formula & symmetry & case & method & remark & result & experimental value \\
\hline
WMo$_{3}$S$_{8}$ & Pmm2, #25 & $\mathrm{Re_{Mo}}$ defect (site 3 of 3), site fraction 1/6 & PBE+D3(BJ) & doubtful & net spin moment of the cell 0.142 μB; largest spin moment on one atom 0.060 μB & - \\
Na$_{2}$LiN$_{3}$O$_{6}$ & Imm2, #44 & (010) face, thickness t = 5.1 Å & r2SCAN+rVV10 & - & electron affinity 2.53 eV & - \\
CuP$_{2}$ & P2$_{1}$/c, #14 & (110) face, thickness t = 10.6 Å & r²SCAN & - & work function 4.75 eV & - \\
NbWMo & P3m1, #156 & $\mathrm{Ti_{Nb}}$ defect, site fraction 1/9 & r²SCAN & - & density of states within about 0.4 eV of the Fermi level 0.522 states/eV per atom & - \\
CdZnSeTe & R3m, #160 & $\mathrm{Ag_{Zn}}$ defect, site fraction 1/7 & GGA-PBE & doubtful: it includes the strain energy of another functional's geometry & substitution energy 1.44 eV & - \\
Ir$_{4}$In$_{5}$Ga$_{3}$ & P$\bar{4}$3m, #215 & $\mathrm{Sn_{Ga}}$ defect, site fraction 1/6 & GGA-PBEsol & - & density of states within about 0.4 eV of the Fermi level 0.461 states/eV per atom & - \\
CoNi$_{2}$Si$_{6}$ & Immm, #71 & - & GGA-PBEsol & - & lattice constant a 3.775 Å; lattice constant b 5.347 Å; lattice constant c 11.34 Å & - \\
LiAuCuIn & F$\bar{4}$3m, #216 & (110) face, thickness t = 4.4 Å & GGA-PBEsol & - & mean distance to the nearest neighbour 2.651 Å; distance between the film's outermost nuclei 3.314 Å; shortest distance between two atoms 2.567 Å & - \\
MoSe$_{2}$ & P2$_{1}$/m, #11 & - & PBE+D3(BJ) & - & formation energy -0.56 eV/atom & MoSe2 (P63/mmc): formation enthalpy -234.4 kJ/mol (298 K, fluorine combustion calorimetry) \\
ZrTi2TaSi8 & Pmm2 & Sb substituting for Si (site 4 of 8), 6.25% Sb & LDA & - & density of states within about 0.4 eV of the Fermi level 0.410 states/eV per atom & - \\
tetragonal BaFe2As2 & I4/mmm & - & vdW-DF-cx & - & density of states within about 0.4 eV of the Fermi level 0.822 states/eV per atom & - \\
TaWN$_{2}$ & P3m1, #156 & (11$\bar{2}$0) face, thickness t = 9.2 Å & LDA & - & work function 4.09 eV & - \\
TiCuAl2 & Imm2 & - & EAM (force field) & doubtful: it relaxed to a cell whose proportions differ from the given one's by over 8% & volume 16.0 Å³/atom & - \\
SnSiGe$_{2}$S$_{4}$Se$_{4}$ & Pm, #6 & $\mathrm{V_{S}}^{×}$ defect (next to 2 Ge and 1 Sn), 24-atom cell, chemical potentials of the pure elements & PBE+D3(BJ) & - & formation energy 1.20 eV & - \\
HfSnO$_{4}$ & P2$_{1}$/c, #14 & (010) face, thickness t = 9.6 Å & GGA-PBE & - & electron affinity 5.19 eV & - \\
RuNiSi2 & P21 & (100) surface, 9.1 Å film & MACE-MPA-0 (machine-learned potential) & - & surface energy 2.10 J/m2 & - \\
wurtzite BN & - & (10$\bar{1}$0) face, thickness t = 6.6 Å & revPBE & doubtful: it includes the strain energy of another functional's geometry & surface energy -1.00 J/m2 & - \\
B1 TaC & - & (110) face, thickness t = 9.5 Å & revPBE & - & computed band gap 0.00 eV & - \\
InP & - & - & HSE06@PBE & - & computed band gap 1.33 eV & band gap 1.35 eV (sphalerite, at Γ) \\
SnGeO4 & Cmmm & Al substituting for Ge, 1 in 4 & PBEsol+D3(BJ)-ATM & - & computed widest gap near the Fermi level 1.514 eV; computed gap between filled and empty levels 0.000 eV & - \\
RuCoAl2 & P4/mmm & (110) surface, 8.2 Å film & PW91 & - & computed band gap 0.00 eV & - \\
LaOs$_{4}$As$_{12}$ & Im$\bar{3}$, #204 & $\mathrm{Ge_{As}}$ defect, site fraction 1/24 & r²SCAN & - & lattice constant a 8.582 Å; mean distance from the doped site to its 4 nearest neighbours 2.557 Å; change in volume per atom 0.201 % & - \\
Sr$_{2}$TiNbO$_{6}$ & I4/m, #87 & - & GGA-PBE & doubtful: it includes the strain energy of another functional's geometry & formation energy -2.99 eV/atom & - \\
Hf3ZrN4 & Imm2 & - & r²SCAN & doubtful: it includes the strain energy of another functional's geometry & formation energy -1.87 eV/atom & - \\
Sb$_{4}$SeS$_{5}$ & P1, #1 & - & HSE06@PBE & - & computed widest gap near the Fermi level 0.376 eV; computed gap between filled and empty levels 0.376 eV & - \\
Sn$_{3}$GeSi$_{2}$N$_{8}$ & Pm, #6 & - & GLLB-SC & doubtful & hole mass (harmonic mean over directions) 1.902 m_e & - \\
SrHf$_{5}$ & P2/m, #10 & (110) face, thickness t = 5.6 Å & GGA-PBEsol & - & density of states within about 0.2 eV of the Fermi level 1.201 states/eV per atom & - \\
SnGe$_{3}$Si$_{8}$ & P3m1, #156 & $\mathrm{Li_{i}}^{×}$ defect, 36-site supercell & r²SCAN & - & computed widest gap near the Fermi level 0.430 eV; computed gap between filled and empty levels 0.000 eV & - \\
PtPdSi & P$\bar{6}$2m, #189 & (10$\bar{1}$0) face, thickness t = 16.8 Å & GGA-PBE & - & work function 4.81 eV & - \\
CrNbC$_{2}$ & P$\bar{6}$m2, #187 & (11$\bar{2}$0) face, thickness t = 4.4 Å & r²SCAN & doubtful & density of states within about 0.2 eV of the Fermi level 1.043 states/eV per atom & - \\
Bi$_{2}$InSbTe$_{6}$ & - & 2D form & PBE0@PBE & doubtful & electron affinity 4.16 eV & - \\
Pt$_{6}$CoIrSi$_{8}$ & Cm, #8 & - & PET-OMat-S (machine-learned potential) & - & shear modulus (Hill average) 78.81 GPa; Young's modulus (Hill average) 206.8 GPa; highest zone-centre vibration of the computed cell 441.3 cm⁻¹; energy of mixing from Pt3IrSi4 and Pt3CoSi4 in the Cm structure 3.635 meV/atom; Poisson's ratio (Hill average) 0.312; longitudinal speed of sound in a polycrystal 4.992 km/s & - \\